Computed values

[r²SCAN] hydrogen diffusion along the Σ9 (221)[1-10] symmetric tilt grain boundary in bcc Mo (remark: this method missed its lab check): segregation energy from the energetically most favorable site in bulk molybdenum (negative if exothermic) = -0.89 eV